DFT results

With GGA-PBEsol, we obtain for ZrTi2Si2 in P4/mbm a c33 of 207.5 GPa, a c44 of 105.8 GPa, a polycrystalline Poisson's ratio ν (Hill average) of 0.222, a longitudinal wave speed cL in a polycrystal of 7.413 km s⁻¹, a polycrystalline transverse sound velocity of 4.432 km s⁻¹ and a θD from elastic constants of 580.7 K. With LDA, we obtain for Cd2Al2Se5 in P-3m1 a c33 of 54.73 GPa, a c44 of 13.50 GPa and a polycrystalline Poisson's ratio ν (Hill average) of 0.301. Calculations on Hf4GaSi in I422 with GGA-PBEsol yield a c33 of 245.7 GPa, a c44 of 104.2 GPa, a polycrystalline Poisson's ratio ν (Hill average) of 0.246, a longitudinal wave speed cL in a polycrystal of 4.539 km s⁻¹, a polycrystalline transverse sound velocity of 2.635 km s⁻¹ and a θD from elastic constants of 328.2 K. Calculations on MgLu2HfO6 in R-3 with LDA yield a c33 of 135.2 GPa, a c44 of 49.04 GPa, a polycrystalline Poisson's ratio ν (Hill average) of 0.253, a longitudinal wave speed cL in a polycrystal of 5.016 km s⁻¹, a polycrystalline transverse sound velocity of 2.885 km s⁻¹ and a θD from elastic constants of 416.5 K. With GGA-PBEsol, we obtain for PbGe3 in I-42d a c33 of 79.13 GPa, a c44 of 36.46 GPa, a polycrystalline Poisson's ratio ν (Hill average) of 0.265, a longitudinal wave speed cL in a polycrystal of 3.715 km s⁻¹, a polycrystalline transverse sound velocity of 2.102 km s⁻¹ and a θD from elastic constants of 232.4 K. Calculations on Ag3In in P-6m2 with GGA-PBEsol yield a c33 of 154.8 GPa, a c44 of 33.17 GPa, a polycrystalline Poisson's ratio ν (Hill average) of 0.369, a longitudinal wave speed cL in a polycrystal of 3.616 km s⁻¹, a polycrystalline transverse sound velocity of 1.645 km s⁻¹ and a θD from elastic constants of 210.1 K. With GGA-PBEsol, we obtain for Cs2CaMgAs2 in P-4m2 a c33 of 30.93 GPa, a c44 of 9.74 GPa, a polycrystalline Poisson's ratio ν (Hill average) of 0.244, a longitudinal wave speed cL in a polycrystal of 3.184 km s⁻¹, a polycrystalline transverse sound velocity of 1.852 km s⁻¹ and a θD from elastic constants of 191.3 K. With GGA-PBEsol, we obtain for Ti4IrPd in P4/mmm a c33 of 207.3 GPa, a c44 of 110.1 GPa, a polycrystalline Poisson's ratio ν (Hill average) of 0.302, a longitudinal wave speed cL in a polycrystal of 5.591 km s⁻¹, a polycrystalline transverse sound velocity of 2.976 km s⁻¹ and a θD from elastic constants of 399.5 K.